Crystal	Space group	Case	Theory	Remark	Result
SrPtGa2Pb	I4mm	at 10 GPa	r²SCAN	-	electronic DOS in a window of about ±0.2 eV centered on the Fermi energy 0.335 states/eV per atom
intermetallic Sc₅IrIn₄	P4/mmm, tetragonal	-0.5% biaxial strain parallel to (001)	r²SCAN	-	electronic DOS in a window of about ±0.2 eV centered on the Fermi energy 0.791 states/eV per atom; energy relative to the unstrained structure 0.216 meV atom⁻¹; avg. in-plane stress (+ = tension) -0.122 GPa
intermetallic TaNbCo₃Cu	R3m, rhombohedral	-	r²SCAN	doubtful: a missing or small moment may come from starting with too little spin, or none	electronic DOS in a window of about ±0.2 eV centered on the Fermi energy 1.065 states/eV per atom
intermetallic W₄CuAgGa₂	Pm, monoclinic	+1.5% biaxial strain parallel to (001)	r2SCAN+SOC	-	electronic DOS in a window of about ±0.2 eV centered on the Fermi energy 0.421 states/eV per atom